Calculated properties

With r²SCAN, we obtain for Sc2Mo4Si5 (Ibam) an EFG tensor eigenvalue Vzz for Sc of -1.07 ×10²¹ V/m², a ηQ(Sc) of 0.88, an unsigned quadrupole coupling constant (QCC) of Sc of 5.67 MHz and a highest nuclear quadrupole resonance frequency of scandium of 1.11 MHz.
Calculations on MnAl (Pmma) with r²SCAN yield an EFG tensor eigenvalue Vzz for Mn of -1.53 ×10²¹ V/m², a ηQ(Mn) of 0.32, an unsigned quadrupole coupling constant (QCC) of Mn of 12.2 MHz, a highest nuclear quadrupole resonance frequency of manganese of 3.59 MHz, an EFG tensor eigenvalue Vzz for Al of 0.33 ×10²¹ V/m² and a ηQ(Al) of 0.90.
Calculations on Ni12SiSb3 (P4/mmm) with r²SCAN yield an EFG tensor eigenvalue Vzz for Si of -0.63 ×10²¹ V/m² and a ηQ(Si) of 0.00.
With r²SCAN, we obtain for LaScNi2As2 (P-3m1) an EFG tensor eigenvalue Vzz for As of -1.14 ×10²¹ V/m², a ηQ(As) of 0.00, an unsigned quadrupole coupling constant (QCC) of As of 8.59 MHz and a highest nuclear quadrupole resonance frequency of arsenic of 4.30 MHz.
Calculations on ordered SrMg0.5Zn0.5 (P4/mmm) with r²SCAN yield an EFG tensor eigenvalue Vzz for Sr of -0.29 ×10²¹ V/m², a ηQ(Sr) of 0.00, an unsigned quadrupole coupling constant (QCC) of Sr of 2.13 MHz, a highest nuclear quadrupole resonance frequency of strontium of 0.355 MHz, an EFG tensor eigenvalue Vzz for Mg of -0.14 ×10²¹ V/m² and a ηQ(Mg) of 0.00.
With r2SCAN+rVV10, we obtain for TlUCl6 (C2/m) an EFG tensor eigenvalue Vzz for Tl of -2.66 ×10²¹ V/m² and a ηQ(Tl) of 0.20.
With r2SCAN+rVV10, we obtain for K2TlVSe4 (I-42m) an EFG tensor eigenvalue Vzz for V of -2.88 ×10²¹ V/m², a ηQ(V) of 0.00, an unsigned quadrupole coupling constant (QCC) of V of 3.62 MHz, a highest nuclear quadrupole resonance frequency of vanadium of 0.777 MHz, an EFG tensor eigenvalue Vzz for Se of 7.03 ×10²¹ V/m² and a ηQ(Se) of 0.57.
Calculations on SrYIn2 (P4/mmm) with r²SCAN yield an EFG tensor eigenvalue Vzz for In of -3.85 ×10²¹ V/m², a ηQ(In) of 0.59, an unsigned quadrupole coupling constant (QCC) of In of 71.8 MHz and a highest nuclear quadrupole resonance frequency of indium of 11.6 MHz.
With r²SCAN, we obtain for BaSr2Ca4 (P3m1) an EFG tensor eigenvalue Vzz for Ba of -8.17 ×10²¹ V/m², a ηQ(Ba) of 0.00, an unsigned quadrupole coupling constant (QCC) of Ba of 46.6 MHz and a highest nuclear quadrupole resonance frequency of barium of 23.3 MHz.
With r²SCAN, we obtain for CaCu2In5 (Immm) an EFG tensor eigenvalue Vzz for Ca of 1.10 ×10²¹ V/m², a ηQ(Ca) of 0.28, an unsigned quadrupole coupling constant (QCC) of Ca of 1.08 MHz, a highest nuclear quadrupole resonance frequency of calcium of 0.230 MHz, an EFG tensor eigenvalue Vzz for Cu of 1.23 ×10²¹ V/m² and a ηQ(Cu) of 0.48.
Calculations on SrCo3Si7 (R-3c) with r²SCAN yield an EFG tensor eigenvalue Vzz for Sr of 5.00 ×10²¹ V/m², a ηQ(Sr) of 0.00, an unsigned quadrupole coupling constant (QCC) of Sr of 36.9 MHz, a highest nuclear quadrupole resonance frequency of strontium of 6.14 MHz, an EFG tensor eigenvalue Vzz for Co of -5.60 ×10²¹ V/m² and a ηQ(Co) of 0.39.
With r2SCAN+rVV10, we obtain for InAlTe3 (P21/c) an EFG tensor eigenvalue Vzz for In of -5.19 ×10²¹ V/m², a ηQ(In) of 0.55, an unsigned quadrupole coupling constant (QCC) of In of 96.9 MHz, a highest nuclear quadrupole resonance frequency of indium of 15.7 MHz, an EFG tensor eigenvalue Vzz for Al of 0.79 ×10²¹ V/m² and a ηQ(Al) of 0.62.
With r2SCAN+rVV10, we obtain for C8H3Cl2FN2 (P2_1/c) an EFG tensor eigenvalue Vzz for F of 27.2 ×10²¹ V/m² and a ηQ(F) of 0.24.
With r²SCAN, we obtain for Cu2NiGe (I4/mmm) an EFG tensor eigenvalue Vzz for Cu of 0.84 ×10²¹ V/m², a ηQ(Cu) of 0.00, an unsigned quadrupole coupling constant (QCC) of Cu of 4.45 MHz, a highest nuclear quadrupole resonance frequency of copper of 2.23 MHz, an EFG tensor eigenvalue Vzz for Ni of -6.93 ×10²¹ V/m² and a ηQ(Ni) of 0.00.
With r²SCAN, we obtain for NbNiAl (I4mm) an EFG tensor eigenvalue Vzz for Nb of 1.76 ×10²¹ V/m², a ηQ(Nb) of 0.00, an unsigned quadrupole coupling constant (QCC) of Nb of 13.6 MHz, a highest nuclear quadrupole resonance frequency of niobium of 2.27 MHz, an EFG tensor eigenvalue Vzz for Ni of -1.70 ×10²¹ V/m² and a ηQ(Ni) of 0.00.
With r²SCAN, we obtain for AgPdF3 (P2_1/m) an EFG tensor eigenvalue Vzz for Ag of 5.39 ×10²¹ V/m² and a ηQ(Ag) of 0.12.